DFT results

[HSE06 with spin–orbit coupling] orthorhombic La2MgZnS5 (Cmc2_1), free holes: peak thermoelectric power factor per relaxation time at 900 K = 28 ×10¹⁰ W/(m K² s)
[DFT (r2SCAN)] SrZnPu2N4 (Cmcm): number of electrons in occupied 3d states per Zn atom = 9.9, barycentre of the filled part of the Zn 3d band referenced to the valence band edge E_v = -7.29 eV, number of electrons in occupied 6d states per Pu atom = 1.7, barycentre of the filled part of the Pu 6d band referenced to the valence band edge E_v = -3.30 eV, number of electrons in occupied 5f states per Pu atom = 5.0, barycentre of the filled part of the Pu 5f band referenced to the valence band edge E_v = -1.36 eV
[DFT (r2SCAN)] CaY2Ga2 (P4/mbm): main component V_zz of the EFG tensor at Ca = 3.47 ×10²¹ V/m², asymmetry parameter of the electric field gradient at Ca = 0.00, magnitude of e²qQ/h at the Ca site = 3.42 MHz, Ca NQR frequency ν_NQR (highest line) = 0.733 MHz, asymmetry parameter of the electric field gradient at Y = 0.23
[DFT (r2SCAN)] orthorhombic Cr2Ni6Ir (Fmmm): magnitude of e²qQ/h at the Ir site = 186 MHz, Ir NQR frequency ν_NQR (highest line) = 93.2 MHz
[DFT (r2SCAN)] orthorhombic Ti2AuZn (Pmmm), 197Au Mössbauer spectrum: quadrupolar splitting for Au = -1.84 mm/s, main component V_zz of the EFG tensor at Au = -17.0 ×10²¹ V/m², asymmetry parameter of the electric field gradient at Au = 0.37
[r²SCAN with spin–orbit coupling] monoclinic Bi4GeS7 (Cm) (remark: The undoped crystal's own electrons and holes change the coefficient by 10 μV/K or more up to 10¹⁹ per cm³ at 600 K and up to 10²⁰ at 900 K, and the second set's often at heavier doping and lower temperature too. Those values, of which some even have their sign reversed, hang on the gap, and on giving electrons and holes the same relaxation time. r2SCAN usually makes a gap too narrow. HSE06 gives these bands a gap of 0.56 eV): thermoelectric power of the undoped crystal along its least conducting principal axis at 300 K = 35 uV/K
[r²SCAN with spin–orbit coupling] rhombohedral CaIn2As2 (R-3m), CB electrons (remark: The undoped crystal's own electrons and holes change the coefficient by 10 μV/K or more up to 10¹⁸ per cm³ at 600 K and up to 10¹⁹ at 900 K, and the second set's often at heavier doping and lower temperature too. Those values hang on the gap, and on giving electrons and holes the same relaxation time. r2SCAN usually makes a gap too narrow. HSE06 gives these bands a gap of 0.44 eV): peak thermoelectric power factor per relaxation time at 600 K = 21 ×10¹⁰ W/(m K² s), peak thermoelectric power factor per relaxation time at 900 K = 46 ×10¹⁰ W/(m K² s)
[DFT (r2SCAN)] Ir2NbSi (Cmcm), 193Ir Mössbauer spectrum: quadrupolar splitting for Ir = 1.46 mm/s, main component V_zz of the EFG tensor at Ir = 9.30 ×10²¹ V/m², asymmetry parameter of the electric field gradient at Ir = 0.30
[r²SCAN+U with HSE06's shift] amorphous SiLaOxNy (Si:La = 88:12, O:N = 37:63) (remark: a learned potential made the glass): calculated optical band gap E_g from the Tauc plot = 4.640 eV, real part of the refractive index at 633 nm = 1.909
[hybrid DFT (HSE06)] (In0.896Sc0.104)2O3 (Ia-3), random solid solution: calculated bowing parameter b of the energy gap = -0.35 eV
[HSE06 with spin–orbit coupling] Y3WB7 (Cmcm), holes: Seebeck coefficient at 600 K and a carrier concentration of 1e+20 cm⁻³ = -7 uV/K
[DFT (r2SCAN)] Pd2Ag2AuIn2 (C2/m): main component V_zz of the EFG tensor at Au = -16.3 ×10²¹ V/m², asymmetry parameter of the electric field gradient at Au = 0.19, magnitude of e²qQ/h at the Au site = 215 MHz, Au NQR frequency ν_NQR (highest line) = 108 MHz
[r²SCAN with spin–orbit coupling] orthorhombic MnFePt2 (Cmmm): m_orb(Mn) for M ∥ c = 0.024 μ_B, m_orb(Fe) for M ∥ c = 0.038 μ_B, Mn orbital moment for magnetization along the a axis = 0.028 μ_B, Fe orbital moment for magnetization along the a axis = 0.054 μ_B
[r²SCAN with spin–orbit coupling] orthorhombic YCo2Zn10 (Fmmm): MAE/V = 0.097 MJ/m³, magnetic anisotropy energy (MAE) = 0.057 meV per magnetic atom
[r²SCAN with spin–orbit coupling] hexagonal Ti3CoAl3Si2 (P-62m): m_orb(Co) for M ∥ c = 0.020 μ_B
[DFT (r2SCAN)] monoclinic Cu5Au2Zn5 (C2/m), 197Au Mössbauer spectrum: quadrupolar splitting for Au = 1.05 mm/s, main component V_zz of the EFG tensor at Au = 9.61 ×10²¹ V/m², asymmetry parameter of the electric field gradient at Au = 0.45
[r²SCAN with HSE06 band edges] Ba2Sn3O8 (C2/m), Sb on Sn's site, site 2a at 0 0 0, in the growth that favours it most (remark: further charges may be stable): defect formation energy at mid-gap = -0.91 eV
[r²SCAN with HSE06 band edges] cubic Ba2GaNbO6 (Fm-3m), H_{i} center: transition level ε(+/0) measured down from the CBM = 0.78 eV
[DFT (r2SCAN)] amorphous Al0.8Er0.2O1.5 on Si (remark: a learned potential made the glass; this method failed its lab check): gate dielectric density = 4.313 g/cm3, ε_∞ of the gate dielectric = 2.882
[DFT (r2SCAN)] Al5C3N (P63mc): α_e = 0.670, binding energy of the electron polaron = 59 meV, electron polaron mass = 0.44 m_e
[DFT (r2SCAN)] YAu3Al7 (R-3c): main component V_zz of the EFG tensor at Au = -6.07 ×10²¹ V/m², asymmetry parameter of the electric field gradient at Au = 0.83, magnitude of e²qQ/h at the Au site = 80.3 MHz, Au NQR frequency ν_NQR (highest line) = 44.5 MHz
[DFT (r2SCAN)] orthorhombic PuPt2GeH (Cmcm): main component V_zz of the EFG tensor at Pt = -10.3 ×10²¹ V/m², asymmetry parameter of the electric field gradient at Pt = 0.99, asymmetry parameter of the electric field gradient at Ge = 0.74
[r²SCAN with spin–orbit coupling] orthorhombic SrMn2B6 (Immm): MAE/V = 0.067 MJ/m³, magnetic anisotropy energy (MAE) = 0.018 meV per magnetic atom
[r²SCAN+rVV10 with HSE06 band edges] Fm-3m PbSe(100)/F-43m CdS(110) heterointerface (remark: this method missed its lab check): barrier height for electrons going from CdS to PbSe = -0.43 eV